Calculations on MgCoRuGe (F-43m) with r2SCAN yield a total magnetic moment per atom of 0.0 μB per atom.
Calculations on BaSr<sub>2</sub>CaNi (P4/mmm) with r2SCAN yield a total magnetic moment per atom of 0.1 μB per atom.
With r2SCAN+rVV10, we obtain for KAgTcCl6 (P-31c) a total magnetic moment per atom of 0.0 μB per atom.
With r2SCAN, we obtain for MnZn<sub>2</sub>Al (P4/mmm) a total magnetic moment per atom of 0.7 μB per atom.
With r2SCAN, we obtain for Mn<sub>4</sub>FeC<sub>2</sub> (C2) a total magnetic moment per atom of 0.5 μB per atom.
Calculations on Ni(VO)<sub>2</sub>(PO<sub>4</sub>)<sub>2</sub>·4H<sub>2</sub>O (I4/m) with r2SCAN+U yield a total magnetic moment per atom of 0.1 μB per atom.
Calculations on Ce2GeAt2 (P-3m1) with r2SCAN+rVV10 yield a total magnetic moment per atom of 0.0 μB per atom.
Calculations on Y<sub>3</sub>Zr<sub>3</sub>RuBi<sub>2</sub> (P-62m) with r2SCAN+rVV10 yield a total magnetic moment per atom of 0.3 μB per atom.
With r2SCAN+rVV10, we obtain for C<sub>14</sub>H<sub>24</sub>Cu<sub>2</sub>O<sub>22</sub> (P-1) a total magnetic moment per atom of 0.0 μB per atom.
Calculations on Ta<sub>3</sub>Co<sub>3</sub>C (Fd-3m) with r2SCAN yield a total magnetic moment per atom of 0.6 μB per atom.
With r2SCAN, we obtain for Y<sub>2</sub>NiPt<sub>3</sub>Al<sub>4</sub> (P-4m2) a total magnetic moment per atom of 0.0 μB per atom.
Calculations on Cr<sub>3</sub>SnN (P-4m2) with r2SCAN yield a total magnetic moment per atom of 0.0 μB per atom.
Calculations on Li<sub>2</sub>Mg<sub>3</sub>PaSe<sub>6</sub> (C2/m) with r2SCAN yield a total magnetic moment per atom of 0.0 μB per atom.
With r2SCAN, we obtain for NiRhPdSn (I-4m2) a total magnetic moment per atom of 0.0 μB per atom.
Calculations on Ni2CrSe4 (P-1) with r2SCAN yield a total magnetic moment per atom of 0.0 μB per atom.
With r2SCAN+rVV10, we obtain for RbCdNpTe3 (P21/m) a total magnetic moment per atom of 0.7 μB per atom.
With r2SCAN, we obtain for CsBeMnS<sub>3</sub> (Cmcm) a total magnetic moment per atom of 0.0 μB per atom.
Calculations on K<sub>2</sub>CrS<sub>3</sub> (C2/c) with r2SCAN+rVV10 yield a total magnetic moment per atom of 0.3 μB per atom.
With r2SCAN+rVV10, we obtain for Na7USe6 (R3) a total magnetic moment per atom of 0.0 μB per atom.
Calculations on Ti<sub>2</sub>AgAl (P4/mmm) with r2SCAN yield a total magnetic moment per atom of 0.5 μB per atom.
Calculations on LiCuScF<sub>6</sub> (P4<sub>2</sub>nm) with r2SCAN+U yield a total magnetic moment per atom of 0.0 μB per atom.
With r2SCAN+rVV10, we obtain for Tl2MnUSe4 (P2/m) a total magnetic moment per atom of 0.0 μB per atom.
Calculations on FeCoNiAl (F-43m) with r2SCAN yield a total magnetic moment per atom of 1.3 μB per atom.
Calculations on Sc<sub>5</sub>Mg<sub>4</sub>Co<sub>2</sub> (Pbam) with r2SCAN yield a total magnetic moment per atom of 0.0 μB per atom.
Calculations on FePd<sub>4</sub>Au<sub>5</sub> (C2/m) with r2SCAN yield a total magnetic moment per atom of 0.4 μB per atom.
Calculations on Ba<sub>3</sub>SbO<sub>6</sub> (R-3) with r2SCAN yield a total magnetic moment per atom of 0.1 μB per atom.
Calculations on BaAuS6 (P-1) with r2SCAN+rVV10 yield a total magnetic moment per atom of 0.0 μB per atom.
Calculations on MnPtCu<sub>2</sub> (I-4m2) with r2SCAN yield a total magnetic moment per atom of 0.0 μB per atom.
With r2SCAN, we obtain for Mg<sub>2</sub>Mn<sub>12</sub>As<sub>7</sub> (Pm) a total magnetic moment per atom of 0.0 μB per atom.
With r2SCAN+rVV10, we obtain for Ag<sub>2</sub>MnSnTe<sub>4</sub> (Pmn2<sub>1</sub>) a total magnetic moment per atom of 0.0 μB per atom.
Calculations on Eu2NH (R-3m) with r2SCAN yield a total magnetic moment per atom of 3.5 μB per atom.
Calculations on TlPd<sub>2</sub>F<sub>5</sub> (Imma) with r2SCAN yield a total magnetic moment per atom of 0.0 μB per atom.